Computed values

1. monoclinic HfO2 (space group P21/c), B on Hf's site, charge +1, spin 1, about C1 symmetry, nucleus: O with 3 Hf at 2.08 to 2.18 Å and 1 O at 2.19 Å, 4.69 Å from the atom with the most spin: PBEsol on HSE06 geometries (remark: a lower, rearranged state exists) isotropic hyperfine parameter a for ¹⁷O -19.7 MHz, ¹⁷O axial hyperfine parameter b with A∥ = a + 2b -24.5 MHz, ¹⁷O quadrupole coupling constant -5.24 MHz, Voronoi atomic spin population ρ 0.318 electrons